DFT results

According to r2SCAN+rVV10, KZn4As2P(10-14) (space group R-3m, no. 166) has an IE (semilocal DFT) of 3.54 eV and a semi-local DFT electron affinity (EA) of 3.39 eV. At the r2SCAN+rVV10 level, matlockite-type SrClF shows a magnetization M of 0.0 Bohr magnetons per atom. According to the study of doping limits (r2SCAN, against HSE06's band edges), ZnTe has a p-type doping limit above the VBM of -0.56 eV, an n-type doping limit below the CBM of 0.37 eV and a larger of the n-type and p-type doping limits of 0.37 eV. According to r2SCAN, Gd2Fe17C3 (space group R-3m, no. 166) has a magnetization M of 1.3 Bohr magnetons per atom. At the r2SCAN+rVV10 level, PtHf6Mo11O48 (space group Cm, no. 8) shows a crystal density of 5.21 g cm⁻³, an energy relative to the most stable decomposition products of 71 meV/atom and an energy of cohesion of 6.19 eV atom⁻¹. At the r2SCAN+rVV10 level, Sn4Se4Br (space group I4/m) shows a crystal density of 5.59 g cm⁻³, an energy relative to the most stable decomposition products of 58 meV/atom, an energy of cohesion of 3.38 eV atom⁻¹ and a DOS at EF of 0.29 per eV per atom. At the r2SCAN+rVV10 level, NaAgBi (space group P4/nmm) shows a mean atomic volume of 25 Å3/atom. At the r2SCAN level, WSiO5 (space group C2/c, no. 15) shows a mean atomic volume of 13 Å3/atom. According to r2SCAN, ReRh2Pt(001) (space group P4/mmm, no. 123) has a r2SCAN-calculated oxygen adsorption energy ΔE_O of 0.36 eV, a *CO adsorption energy ΔE from r2SCAN of -2.15 eV and an atomic oxygen adsorption energy minus CO adsorption energy from the r²SCAN meta-GGA of 2.518 eV. According to LDA, Ta2S(100) (space group Pbcm, no. 57) has a specific surface energy of 1.3 J/m². At the r2SCAN level, Cs16CaHg7I8Br24(22-1) (space group Cm, no. 8) shows a specific surface energy of 0.1 J/m². At the r2SCAN level, Ba3Lu2O6(010) (space group Cmce, no. 64) shows an ionisation energy of 4.0 eV.